transition-state theory on HSE06-D3(BJ)//r2SCAN+rVV10 run on amorphous Al2O3 with 7.2 OH per nm², reaction O-H* + Ru(dmpd)2 → O-Ru(dmpd)* + Hdmpd (Ru(dmpd)2 = bis(2,4-dimethylpentadienyl)ruthenium), 2.22 nm² cell, gas at 10 Pa (remark: r2SCAN+rVV10 missed its lab check on sticking probabilities; a lower path may exist; one patch of a glass that a learned potential made; the saddle may be that of another motion; the slab has a lower form) finished: log10 of the net rate per site in s⁻¹, ignoring competing reactions (150 °C) = -5.4, log10 of the net rate per site in s⁻¹, ignoring competing reactions (250 °C) = -4.4, log10 of the net rate per site in s⁻¹, ignoring competing reactions (350 °C) = -4.0, log10 of the net rate per site in s⁻¹, ignoring competing reactions (450 °C) = -3.7
transition-state theory on r2SCAN+rVV10 run on bare tungsten(110), reaction AlMe2(OiPr) → AlMe(OiPr)* + Me* (AlMe2(OiPr) = isopropoxodimethylaluminium) at a full inhibitor layer of butanethiol (bound by BuSH → C4H9S* + ½ H2; 6.1 per nm²), less one molecule per cell,, supercell area 1.48 nm², p_gas = 10 Pa (remark: not checked against measurements; from a constrained structure, not a true saddle; the inhibitors move aside, over an unknown barrier; the product can fall back, so it assumes a further step that takes 1 s; the reference layer relaxed to a lower form; the top may be a constrained point on the way into the layer; with estimated vibrations) finished: log10 of the net rate per site in s⁻¹, ignoring competing reactions (150 °C) = -4.3, log10 of the net rate per site in s⁻¹, ignoring competing reactions (250 °C) = -5.8, log10 of the net rate per site in s⁻¹, ignoring competing reactions (350 °C) = -7.4